According to r2SCAN+SOC, MgAg₂AsS₄ (I4̄, #82) has an average DOS within approximately ±0.4 eV of the Fermi level of 0.308 states/eV per atom.
According to r²SCAN, YSc₆N₇ (Immm, #71) has a computed largest eigenvalue gap in the neighborhood of the Fermi level of 0.351 eV and a computed ε(lowest unoccupied) − ε(highest occupied) of 0.351 eV.
At the r2SCAN+D3(BJ)-ATM level, P replacing Se (P(Se)) (site 2 of 3) in WMo₂S₃Se₃ (P3m1, #156) (1 out of 12) shows a computed largest eigenvalue gap in the neighborhood of the Fermi level of 0.343 eV and a computed ε(lowest unoccupied) − ε(highest occupied) of 0.000 eV.
At the r²SCAN level, Pb substituting for W in MnP-type WP (Pnma) (1 in 16) shows an a-axis length of 5.832 Å, a length of lattice vector b of 3.302 Å, a c of 6.237 Å, a mean distance between the dopant and its 6 nearest neighbours of 2.699 Å and a ΔV_atom/V_atom of 3.271 %.